DFT (r2SCAN) predicts that an interfacial N dangling bond backed by three Ga, with H added, in HfO$_2$/GaN(0001) (HfO$_2$/GaN interface 2, nitrogen-polar (000-1) orientation of the GaN, 1.3 Å into the GaN) (remark: one site in one model; this method missed its lab check) has a N-H bond length (charge state 0) of 1.025 Å, a harmonic N-H stretch wavenumber (charge state 0) of 3300 cm-1, an anharmonic N-H stretch wavenumber (charge state 0) of 3097 cm-1, a harmonic N-D stretch wavenumber (charge state 0) of 2411 cm-1 and an anharmonic N-D stretch wavenumber (charge state 0) of 2303 cm-1.
DFT (r2SCAN) gives the Ga vacancy plus 3 H near the interface of Al$_2$O$_3$ on GaN(0001) (Al$_2$O$_3$/GaN interface 1, gallium-polar (0001) orientation of the GaN, 3.4 Å into the GaN) (remark: one site in one model; this method missed its lab check) a N-H bond length (charge state 0) of 1.021 Å, a harmonic N-H stretch wavenumber (charge state 0) of 3390 cm-1, an anharmonic N-H stretch wavenumber (charge state 0) of 3213 cm-1, a harmonic N-D stretch wavenumber (charge state 0) of 2477 cm-1 and an anharmonic N-D stretch wavenumber (charge state 0) of 2382 cm-1.
DFT (r2SCAN) gives a Si dangling bond (backed by three Si, a centre of the Pb family) with added NH2 near the interface of Si$_4$O$_5$N$_2$ on (001)-oriented Si (at a depth of 0.9 Å in the Si from interface 1) (remark: one site in one model; this method missed its lab check) a N-H bond length (charge state 0) of 1.014 Å, a harmonic N-H stretch wavenumber (charge state 0) of 3482 cm-1, an anharmonic N-H stretch wavenumber (charge state 0) of 3321 cm-1, a harmonic N-D stretch wavenumber (charge state 0) of 2544 cm-1 and an anharmonic N-D stretch wavenumber (charge state 0) of 2458 cm-1.
DFT (r2SCAN) gives an N dangling bond (backed by two Si) with added H near the interface of Si3N4 on the polar faces of GaN (4.6 Å into the amorphous Si3N4 from interface 2, the N face, (000-1), of GaN against Si3N4) (remark: one site in one model; this method missed its lab check) a N-H bond length (charge state 0) of 1.017 Å, a harmonic N-H stretch wavenumber (charge state 0) of 3479 cm-1, an anharmonic N-H stretch wavenumber (charge state 0) of 3331 cm-1, a harmonic N-D stretch wavenumber (charge state 0) of 2542 cm-1 and an anharmonic N-D stretch wavenumber (charge state 0) of 2463 cm-1.